At the PBEsol (partly with r2SCAN force constants) + T-matrix and Boltzmann transport level, substitutional ruthenium on the silicon site in 4H-carborundum (P6₃mc) (4H polytype, hexagonal (h) Si site, charge +1, 1 unpaired electron, no free-carrier scattering, 1e20 defects/cm³, averaged over directions) (remark: the same calculation in r2SCAN missed its lab check on dopants that give free carriers; leaves out scattering by the defect's spin or reorientation; rough, as its electronic state depends on the k-points; the force constants are rough; sensitive to a small gap between the defect's levels) shows a LTC at 300 K with the defect modelled solely by its mass difference ΔM of 175 W/(m K). According to HSE06 (partly with r2SCAN force constants) + T-matrix and Boltzmann transport, an interstitial sodium atom in α-gallium mononitride (charge +1, no free-carrier scattering, 1e20 defects/cm³) (remark: the same calculation in r2SCAN missed its lab check on dopants that give free carriers; the defect's scattering is probably a little low) has an in-plane (⊥ c) lattice thermal conductivity at 300 K of 150 W/(m K) and a lattice contribution to the thermal conductivity in the c direction at 300 K of 140 W/(m K). At the PBEsol (partly with r2SCAN force constants) + T-matrix and Boltzmann transport level, an interstitial silicon atom in zincblende aluminium antimonide (charge +2, no free-carrier scattering, 1e20 defects/cm³) (remark: the same calculation in r2SCAN missed its lab check on dopants that give free carriers; the defect's scattering is probably a little low) shows a lattice thermal conductivity (T = 300 K, boundary mean free path Λ_b = 20 nm) of 3.46 W/(m K), a lattice thermal conductivity (T = 300 K, boundary mean free path Λ_b = 100 nm) of 6.70 W/(m K) and a lattice thermal conductivity (T = 300 K, boundary mean free path Λ_b = 1000 nm) of 13.2 W/(m K). At the PBEsol (partly with r2SCAN force constants) + T-matrix and Boltzmann transport level, substitutional lead on the gallium site in IGZO (R3m) (ordered model, charge +1, no free-carrier scattering, 1e20 defects/cm³, averaged over directions) (remark: the same calculation in r2SCAN missed its lab check on dopants that give free carriers; the real, disordered material conducts heat much less well) shows a LTC at 300 K with the defect modelled solely by its mass difference ΔM of 18.9 W/(m K). According to HSE06 (partly with r2SCAN force constants) + T-matrix and Boltzmann transport, substitutional iridium on the aluminum site in wurtzite aluminium nitride (P6₃mc) (charge -1, 3 unpaired electrons, no free-carrier scattering, 1e20 defects/cm³) (remark: the same calculation in r2SCAN missed its lab check on dopants that give free carriers; the defect's scattering is probably a little low; leaves out scattering by the defect's spin or reorientation) has an in-plane (⊥ c) lattice thermal conductivity at 300 K of 111 W/(m K) and a lattice contribution to the thermal conductivity in the c direction at 300 K of 121 W/(m K).